vdW-DF predicts that LuFeNO (No. 123) has a net magnetic moment μ of 0.95 μ_B/atom.
r2SCAN+rVV10 predicts that Sr₂IrNiO₆ (No. 87) has a net magnetic moment μ of 0.50 μ_B/atom.
vdW-DF-C09 predicts that V₂MnPd₆ (No. 12) (remark: doubtful) has a net magnetic moment μ of 0.29 μ_B/atom.
r²SCAN predicts that UCuGa(112̄0) surface (No. 194) (slab thickness = 4.6 Å) has a net magnetic moment μ of 1.12 μ_B/atom.
r2SCAN+rVV10 predicts that an isolated sheet of PtSn₂V₂Se₁₀ (No. 8) (2 layers thick) (remark: not the ground state) has a net magnetic moment μ of 0.14 μ_B/atom.
GGA-PBEsol predicts that KGdS₂ (No. 166) has a net magnetic moment μ of 1.75 μ_B/atom.
N12 gives Ca₂Co₃O₈ (No. 12) a net magnetic moment μ of 0.23 μ_B/atom.
rMS-RPBEl predicts that CeCuAl (P-62m) has a net magnetic moment μ of 0.32 μ_B/atom.